{"compound": "thermal ALD of Ru on Ru(0001) using Ru(Me-amd)2(CO)₂ and (CH₃)₂NNH₂", "system": "doses: 10 Pa for 2 s then 100 Pa for 10 s, with 5 s purges, Me-amd: N,N'-dimethylacetamidinate", "method": "a mean-field microkinetic model on optB88-vdW//rev-vdW-DF2 (worse than guessing on published processes)", "remark": "this model missed its lab check; the model has no sink for the precursor's carbon, so any that stays limits growth; no growth of Ru, with solid C favoured; that may be false, as this functional puts deposition too far uphill", "net number of Ru atoms deposited per unit area per cycle at 100 °C [atoms/nm²]": 0.00, "net number of Ru atoms deposited per unit area per cycle at 200 °C [atoms/nm²]": 0.022}